Calculated properties

Task: estimate the PBEsol (partly with r²SCAN force constants) + T-matrix and Boltzmann transport result for a B_C center in 4H-SiC (space group P63mc) (4H polytype, quasi-cubic (k) C site, neutral, 1 unpaired electron, 1e20 defects/cm³, averaged over directions) (remark: the same calculation in r2SCAN missed its lab check; leaves out scattering by the defect's spin or reorientation; rough, as its electronic state depends on the k-points; the force constants are rough; sensitive to a small gap between the defect's levels).
Answer: relative reduction in κ_ph (300 K) 45 % and increase in thermal resistivity at 300 K 1.9 m K/kW